Simulation summary

We ran HSE06 on r2SCAN geometries on an In atom (neighbours O at 2.10, 2.12, 2.14, 2.22, 2.36 and 2.46 Å; nearest metal Zn at 3.07 Å; 3.0 Å from the defect) at an O vacancy (charge +2; the missing O was bonded to 2 In and 1 Ga; nearest metals In at 2.5 Å, Ga at 3.0 Å, In at 3.0 Å, Zn at 3.1 Å and In at 3.3 Å) in reduced-density amorphous InGaZnO4 (ρ = 5.53 g cm⁻³) (remark: such values missed their lab check, which had only other elements; a learned potential made the glass) and found that its ¹¹⁵In nuclear quadrupole coupling constant (C_Q) is 303 MHz and its ηQ is 0.07.